Task: estimate the r²SCAN+rVV10 result for the reaction HfCl4 → HfCl3* + Cl* (opening one of the surface's Si-O bonds) on amorphous SiO2 dried to 1.4 free OH per nm², with strained Si atoms exposed (1.45 nm² periodic slab model) (remark: one patch of a glass that a learned potential made; the slab has a lower form).
Answer: length of the new Hf-O bond in the product 1.90 Å and length of the new Cl-Si bond in the product 2.03 Å

Task: estimate the r²SCAN+rVV10 result for the reaction Hf(OtBu)4 → Hf(OtBu)3* + OtBu* (Hf(OtBu)4 = tetrakis(tert-butoxo)hafnium) on hydroxylated monoclinic ZrO2 (-111) surface with a bridging OH density of 4.5 nm⁻² (1.33 nm² periodic slab model).
Answer: length of the new Hf-O bond in the product 2.23 Å and length of the new O-Zr bond in the product 1.96 Å

Q: What does r²SCAN+rVV10 give for the reaction O-H* + Hf(MeCp)2Me(OMe) → O-Hf(MeCp)2Me* + MeOH (Hf(MeCp)2Me(OMe) = methoxo(methyl)bis(methylcyclopentadienyl)hafnium) on amorphous TiO2 with 4.1 OH per nm² (1.46 nm² cell) (remark: one patch of a glass that a learned potential made)?
A: The length of the new Hf-O bond in the product is 2.00 Å.

Task: estimate the r²SCAN+rVV10 result for the reaction Hf(MeCp)2Me(OMe) → Hf(MeCp)2(OMe)* + Me* (Hf(MeCp)2Me(OMe) = methoxo(methyl)bis(methylcyclopentadienyl)hafnium) on Cu2O(100) with 5.6 bridging OH per nm² (a model of copper's native oxide) (1.43 nm² cell).
Answer: length of the new Hf-O bond in the product 2.06 Å and length of the new C-Cu bond in the product 1.89 Å

Task: estimate the r²SCAN+rVV10 result for the reaction O-H* + HfCl4 → O-HfCl3* + HCl on a-Ta2O5 slab with 4.7 surface OH per nm² (1.27 nm² periodic slab model) (remark: one patch of a glass that a learned potential made; other bonds change too; the slab has a lower form).
Answer: length of the new Hf-O bond in the product 1.94 Å

Q: What does r²SCAN+rVV10 give for the reaction Hf(OtBu)4 → Hf(OtBu)3* + OtBu* (Hf(OtBu)4 = tetrakis(tert-butoxo)hafnium) on amorphous WO3 with an OH density of 4.1 nm⁻², as a model of native W oxide (1.46 nm² periodic slab model) (remark: one patch of a glass that a learned potential made)?
A: The length of the new Hf-O bond in the product is 2.01 Å and the length of the new O-W bond in the product is 1.85 Å.

Task: estimate the r²SCAN+rVV10 result for the reaction OH* + BuPO3H2 → O2P(OH)Bu* + H2O (BuPO3H2 = butylphosphonic acid) on a-HfO2 slab with 6.7 surface OH per nm² (1.19 nm² periodic slab model) (remark: one patch of a glass that a learned potential made).
Answer: length of the new Hf-O bond in the product 2.18 Å

Task: estimate the r²SCAN+rVV10 result for the reaction O-H* + HfCl4 → O-HfCl3* + HCl (first ligand exchange) on Ge(100)-(2×1) with 0.5 ML OH and 0.5 ML H, one of each per dimer, every OH on the same side of the dimer row (1.28 nm² simulation cell).
Answer: Hf-O bond length of the newly formed bond in the product 1.90 Å

Task: estimate the r²SCAN+rVV10 result for the reaction O-H* + HfI4 → O-HfI3* + HI (first ligand exchange) on (0001)-oriented α-Al2O3 with a hydroxylated surface, 15.3 bridge-bonded OH per nm² (1.37 nm² simulation cell).
Answer: Hf-O bond length of the newly formed bond in the product 1.95 Å

Q: What does r²SCAN+rVV10 give for the reaction O-H* + HfCp(OMe)3 → O-Hf(C5H5)(OMe)2* + MeOH (HfCp(OMe)3 = (cyclopentadienyl)trimethoxohafnium) on wurtzite CoO(0001) with 5.7 bridging OH per nm² (a model of native cobalt oxide) (1.40 nm² periodic slab model)?
A: The length of the new Hf-O bond in the product is 1.94 Å.